DFT results

Q: What does r2SCAN+rVV10 give for an isolated slab with 6 metal-atom layers built from bulk ferroelectric Pca21 HfO$_{2}$ in the (001) orientation (polar c axis, 1 H$_{2}$O adsorbed on each surface per 26 Å² cell, surfaces labeled by the as-cut polarization) (remark: not checked against measurements; the film left that phase as it relaxed, and what it became depends on the search)?
A: The mean bond length in cation plane 1 from the P+ surface is 2.091 angstrom, the mean bond length in cation plane 2 from the P+ surface is 2.109 angstrom, the mean bond length in cation plane 3 from the P+ surface is 2.111 angstrom, the mean bond length in cation plane 4 from the P+ surface is 2.111 angstrom, the mean bond length in cation plane 5 from the P+ surface is 2.109 angstrom and the mean bond length in cation plane 6 from the P+ surface is 2.092 angstrom.

Q: What does r2SCAN+rVV10 give for a slab model of the tetragonal ZrO$_{2}$ (110) surface (P42/nmc, free-standing, 4 cation layers) (Miller indices referred to a 3.6 × 3.6 × 5.2 Å cell, 2 H$_{2}$O adsorbed per 26 Å² surface cell on each side) (remark: not checked against measurements)?
A: The avg. bond length (cation layer no. 1 from the surface, top/bottom avg.) is 2.199 angstrom and the avg. bond length (cation layer no. 2 from the surface, top/bottom avg.) is 2.141 angstrom.